Simulation summary

1. Ag2CdSiSSe3 [Cm, No. 8]: PET-OMat-S (machine-learned potential) volume 25.5 Å3/atom
2. Zn2CdHgS3Se [Pm, No. 6]: Stillinger-Weber (force field) volume 23.1 Å3/atom
3. MgAg2GeS4 [P-42m, No. 111]: PET-OMat-S (machine-learned potential) volume 22.9 Å3/atom
4. YTlGeBr6 [P312, No. 149]: SOGGA11-X volume 36.6 Å3/atom
5. MoNbS2Se2 [Amm2, No. 38]: GFN1-xTB (tight binding) (remark: doubtful: it relaxed to a cell whose proportions differ from the given one's by over 8%) volume 17.6 Å3/atom
6. Ta2FeCoNi4 [Cmmm, No. 65]: PET-OMat-S (machine-learned potential) volume 12.4 Å3/atom
7. SrCa5As3At3 [Cm, No. 8], at 6 GPa: PBEsol volume 27.7 Å3/atom
8. IrPd [R-3m]: rSCAN volume 14.5 Å3/atom